[SevenNet-l3i5 (machine-learned potential)] Ca2Ir4GaSi3 in P-4m2, No. 115: minimum optical phonon frequency ω_min at the Γ point (imaginary modes negative) = 49.32 cm⁻¹
[HSE06] PuPd3C in Pm-3m, No. 221 (remark: doubtful): minimum optical phonon frequency ω_min at the Γ point (imaginary modes negative) = -29.01 cm⁻¹
[PET-MAD-S 1.6 (machine-learned potential)] In4Al2P3As3 in P3m1, No. 156: minimum optical phonon frequency ω_min at the Γ point (imaginary modes negative) = 32.38 cm⁻¹
[MACE-MPA-0 (machine-learned potential)] Nb3Mo2VC2N4 in Cm, No. 8: minimum optical phonon frequency ω_min at the Γ point (imaginary modes negative) = 85.24 cm⁻¹
[PBEsol] Hg3ZnSTe3 in R3m, No. 160: minimum optical phonon frequency ω_min at the Γ point (imaginary modes negative) = 15.12 cm⁻¹
[LDA] Ti2SiSbTe2 in P-4m2, No. 115: minimum optical phonon frequency ω_min at the Γ point (imaginary modes negative) = 91.44 cm⁻¹
[PET-OMat-S (machine-learned potential)] SnMn2SeS2 in C2/m, No. 12 (remark: not the ground state): minimum optical phonon frequency ω_min at the Γ point (imaginary modes negative) = 68.19 cm⁻¹
[MACE-MPA-0 (machine-learned potential)] Sc6AgTeSe in P-62m, No. 189: minimum optical phonon frequency ω_min at the Γ point (imaginary modes negative) = -25.19 cm⁻¹
[PBEsol] Au4AgSb in Cmmm, No. 65: minimum optical phonon frequency ω_min at the Γ point (imaginary modes negative) = -28.31 cm⁻¹
[PET-OMat-S (machine-learned potential)] Nb4ReMo in Cmmm, No. 65: minimum optical phonon frequency ω_min at the Γ point (imaginary modes negative) = 154.4 cm⁻¹
[MACE-MPA-0 (machine-learned potential)] MnRhZn6 in Fm-3m, No. 225: minimum optical phonon frequency ω_min at the Γ point (imaginary modes negative) = 90.54 cm⁻¹
[PET-OMAD-S+D3(BJ) (machine-learned potential)] Ag2CdGeSSe3 in Cm, No. 8: minimum optical phonon frequency ω_min at the Γ point (imaginary modes negative) = 23.37 cm⁻¹